AgGeP (R3m, #160), on the lattice of AuGeP / DFT-r2SCAN / mean nearest-neighbour distance: 2.336 angstrom / average of the 2 shortest interatomic distances from the Ag site: 2.385 angstrom
Pt₂ScTi (P4/mmm, #123), on the lattice of ScTiNi2 / DFT-r2SCAN / mean nearest-neighbour distance: 2.641 angstrom / average of the 13 shortest interatomic distances from the Pt site: 2.805 angstrom
SrV2O6 (C2/m), on the lattice of BaV2O6 / DFT-PBEsol / mean nearest-neighbour distance: 1.813 angstrom / average of the 6 shortest interatomic distances from the Sr site: 2.561 angstrom
BaCl₂HgO₂Sn (Cm, #8), on the lattice of SnPbHgO2Cl2 / DFT-PBEsol / mean nearest-neighbour distance: 2.404 angstrom / average of the 3 shortest interatomic distances from the Ba site: 2.634 angstrom
CuInSe₂ (R3̄m, #166), on the lattice of YCuSe2 / DFT-HSE06 / mean nearest-neighbour distance: 2.448 angstrom / average of the 6 shortest interatomic distances from the In site: 2.840 angstrom
Al₂AsIn₂N₃ (Cmm2, #35), on the lattice of Ga2Al2N3As / DFT-r2SCAN / mean nearest-neighbour distance: 1.967 angstrom / average of the 4 shortest interatomic distances from the In site: 2.184 angstrom
alpha-PdTi, +2.25% shear strain between [001] and [100] / DFT-r2SCAN / mean nearest-neighbour distance: 2.710 angstrom / shortest center-to-vertex distance in the Ti coordination polyhedron: 2.710 angstrom / maximum first-shell bond length around titanium: 3.080 angstrom
AlGa₃In₂P₆ (Pmm2, #25), on the lattice of In2Ga3AlAs6 / DFT-r2SCAN / mean nearest-neighbour distance: 2.484 angstrom / average of the 4 shortest interatomic distances from the P site: 2.520 angstrom
AgScSe₂ (R3m, #160), +3% uniaxial strain along [0001], other dimensions held / DFT-r2SCAN / mean nearest-neighbour distance: 2.668 angstrom / shortest center-to-vertex distance in the Sc coordination polyhedron: 2.696 angstrom / maximum first-shell bond length around scandium: 3.291 angstrom
B₃In₂P₅ (Imm2, #44), on the lattice of Ga2B3P5 / DFT-r2SCAN / mean nearest-neighbour distance: 2.019 angstrom / average of the 4 shortest interatomic distances from the In site: 2.409 angstrom
InPd₂Sr (P6₃/mmc, #194), +1% uniaxial strain along [11-20], other dimensions held / DFT-r2SCAN / mean nearest-neighbour distance: 2.811 angstrom / shortest center-to-vertex distance in the Sr coordination polyhedron: 3.087 angstrom / maximum first-shell bond length around strontium: 3.718 angstrom
CaSnO3 (Cmcm), +2% uniaxial strain along [100], other dimensions held / DFT-r2SCAN / mean nearest-neighbour distance: 2.134 angstrom / shortest center-to-vertex distance in the Sn coordination polyhedron: 2.051 angstrom / maximum first-shell bond length around tin: 2.122 angstrom
monoclinic Ba₂BiO₆Ta, +3% biaxial strain in the (100) plane, other dimensions held / DFT-r2SCAN / mean nearest-neighbour distance: 2.204 angstrom / shortest center-to-vertex distance in the Bi coordination polyhedron: 2.341 angstrom / maximum first-shell bond length around bismuth: 2.433 angstrom
O₈Sc₃Y (Cm, #8), +1.6% biaxial strain in the (010) plane, other dimensions held / DFT-r2SCAN / mean nearest-neighbour distance: 1.920 angstrom / shortest center-to-vertex distance in the Sc coordination polyhedron: 2.078 angstrom / maximum first-shell bond length around scandium: 2.334 angstrom
ordered Mg₀.₅Hg₀.₅Se₀.₅Te₀.₅ (Cm, #8), on the lattice of MnHgSeTe / DFT-PBEsol / mean nearest-neighbour distance: 2.620 angstrom / average of the 4 shortest interatomic distances from the Mg site: 2.630 angstrom
Ca2LaTaO6 (C2/m), +1.12% shear strain between [100] and [010] / DFT-r2SCAN / mean nearest-neighbour distance: 2.101 angstrom / shortest center-to-vertex distance in the Ca coordination polyhedron: 2.336 angstrom / maximum first-shell bond length around calcium: 2.423 angstrom
Ge₂O₆Sn (Ima2, #46), on the lattice of SnSi2O6 / DFT-r2SCAN / mean nearest-neighbour distance: 1.745 angstrom / average of the 4 shortest interatomic distances from the Ge site: 1.728 angstrom
O₂Sn (I4/m, #87), on the lattice of PbO2 / DFT-HSE06 / mean nearest-neighbour distance: 2.106 angstrom / average of the 6 shortest interatomic distances from the Sn site: 2.142 angstrom
O1-NiO₂, +3.6% shear strain between [1-100] and [0001] / HSE06+D3 / mean nearest-neighbour distance: 1.846 angstrom / shortest center-to-vertex distance in the O coordination polyhedron: 1.846 angstrom / maximum first-shell bond length around oxygen: 1.847 angstrom
CoCuHfSi₂ (I4̄m2, #119), on the lattice of HfRhCuSi2 / DFT-r2SCAN / mean nearest-neighbour distance: 2.449 angstrom / average of the 8 shortest interatomic distances from the Co site: 2.492 angstrom
CaH₂Pt (R3̄m, #166) / DFT-HSE06 / mean nearest-neighbour distance: 1.820 angstrom / a-axis lattice constant: 4.029 angstrom / length of lattice vector c: 12.43 angstrom / average of the 6 shortest interatomic distances from the Ca site: 2.366 angstrom
InN (F4̄3m, #216), +1.6% biaxial strain in the (001) plane, other dimensions held / DFT-r2SCAN / mean nearest-neighbour distance: 2.190 angstrom / shortest center-to-vertex distance in the N coordination polyhedron: 2.190 angstrom / maximum first-shell bond length around nitrogen: 2.190 angstrom
Ba₃Mn₂O₅ (Immm, #71), on the lattice of Ba3Cu2O5 / DFT-r2SCAN / mean nearest-neighbour distance: 2.179 angstrom / average of the 4 shortest interatomic distances from the Mn site: 1.986 angstrom
Pb₇Sn₃ (C2/m, #12), on the lattice of In7Sn3 / DFT-PBEsol / mean nearest-neighbour distance: 3.221 angstrom / average of the 12 shortest interatomic distances from the Pb site: 3.331 angstrom